{"formula": "HfZr2TiN4", "sg": "P-6m2", "case": "(11-20) surface, 4.6 Å film", "xc": "r2SCAN+SOC", "electronic density of states near the Fermi level (within about 0.2 eV) [states/eV per atom]": 0.619}
{"formula": "InB2P2As", "sg": "P3m1", "xc": "SCAN+rVV10", "electronic density of states near the Fermi level (within about 0.2 eV) [states/eV per atom]": 0.112}